Calculated properties

With MACE-MPA-0 (machine-learned potential), we obtain for WCo$_4$NiSi$_9$ (No. 160) a bulk modulus B$_0$ of 183 GPa. Calculations on SrCu$_2$F$_6$ (No. 12) with SevenNet-0 (machine-learned potential) yield a bulk modulus B$_0$ of 41 GPa. With MACE-MPA-0 (machine-learned potential), we obtain for Sc$_3$ZnO (No. 63) a bulk modulus B$_0$ of 93 GPa. Calculations on fluorite-type cobalt disilicide (No. 225) with GFN1-xTB (tight binding) yield a bulk modulus B$_0$ of 173 GPa. In the lab, CoSi2 (Fm-3m) shows a bulk modulus of 158 GPa (298 K, 660 A film on Si(100), from fitted C11 and C12, Brillouin scattering). With SevenNet-0 (machine-learned potential), we obtain for TiHfMn$_4$ (No. 164) a bulk modulus B$_0$ of 183 GPa. With PET-OMat-S (machine-learned potential), we obtain for CsCuBr3 (I4/mmm) a bulk modulus B$_0$ of 11 GPa. With rigid-ion Morse (force field), we obtain for Sr$_3$NiO$_4$ (No. 167) a bulk modulus B$_0$ of 73 GPa. Calculations on RuAuNi4Si6 (Pmm2) with PBEsol yield a bulk modulus B$_0$ of 183 GPa. Calculations on Ba2IrCoCd4 (Amm2) with SevenNet-l3i5 (machine-learned potential) yield a bulk modulus B$_0$ of 32 GPa. Calculations on TaCoNi$_2$ (No. 59) with EAM (force field) yield a bulk modulus B$_0$ of 209 GPa. With PBEsol, we obtain for NbOs$_3$ (No. 221) a bulk modulus B$_0$ of 359 GPa. With MACE-MPA-0 (machine-learned potential), we obtain for Ti$_2$Sb (No. 194) a bulk modulus B$_0$ of 128 GPa. With HSE06, we obtain for MgHg2ZnTe4 (P-4m2) a bulk modulus B$_0$ of 41 GPa. With r²SCAN, we obtain for NbVInC (P-3m1) a bulk modulus B$_0$ of 158 GPa. Calculations on Ir$_2$Ga$_5$ (No. 15) with PET-OMat-S (machine-learned potential) yield a bulk modulus B$_0$ of 103 GPa. With PET-OMat-S (machine-learned potential), we obtain for W2Cu5Pt7Pd2 (I-42m) a bulk modulus B$_0$ of 214 GPa. Calculations on Pt (Fm-3m) with PBEsol yield a bulk modulus B$_0$ of 285 GPa. When Pt (Fm-3m) is measured, the bulk modulus is 282.7 GPa (298 K). Calculations on Mo2N (P-31m) with r²SCAN yield a bulk modulus B$_0$ of 314 GPa. When Mo2N (phase not stated) is measured, the bulk modulus is 301 GPa. Calculations on Hg$_6$Se$_4$TeS (No. 21) with Stillinger-Weber (force field) yield a bulk modulus B$_0$ of 52 GPa. With MACE-MPA-0 (machine-learned potential), we obtain for RuPt6Ag3 (P3m1) a bulk modulus B$_0$ of 181 GPa. With PET-MAD-S 1.6 (machine-learned potential), we obtain for HfPd9Sn2 (P4/mmm) a bulk modulus B$_0$ of 144 GPa. Calculations on TaWIrNi$_5$ (No. 38) with r²SCAN yield a bulk modulus B$_0$ of 271 GPa. Calculations on Rh$_4$AgCu (No. 38) with PBEsol yield a bulk modulus B$_0$ of 229 GPa. With HSE06, we obtain for MgZr$_3$N$_4$ (No. 221) a bulk modulus B$_0$ of 253 GPa.